Computed values

triclinic Hg$_{4}$Zn$_{4}$Se$_{5}$S$_{3}$ (P1, #1)
functional: vdW-DF3-opt1
energy of mixing from HgZnS2 and HgZnSe2 in the Pna21 structure: 1.656 meV/atom